Calculated properties

With PBEsol on HSE06 geometries, we obtain for the fluorine-zirconium pair (F$_\text{O}$–Zr$_\text{La}$) in hexagonal lanthanum(III) oxide in No. 164 (charge +1, spin 1/2, on the O site with 6 La at a mean 2.73 Å, about C1 symmetry, nucleus: F with 5 La at 2.62 to 2.92 Å and 2 O at 2.95 to 3.00 Å, part of the defect, 3.32 Å from the atom with the most spin) (remark: in a test radical the isotropic part was over 25% off the all-electron value) an a$_{iso}$(¹⁹F) of 11.8 MHz and an anisotropic ¹⁹F hyperfine constant b (A∥ = a + 2b) of 1.57 MHz.
With DD-PBE0 on HSE06 geometries, we obtain for F on N's site next to Mn on Ga's site in wurtzite GaN in P63mc (charge +2, spin 2, about Cs symmetry, nucleus: F with 3 Ga at 2.17 to 2.22 Å and 1 Mn at 2.29 Å, part of the defect, 2.29 Å from the atom with the most spin) an a$_{iso}$(¹⁹F) of 75.5 MHz, an anisotropic ¹⁹F hyperfine constant b (A∥ = a + 2b) of 14.0 MHz and a spin-up minus spin-down electron count in the atom's Voronoi cell of 0.057 electrons.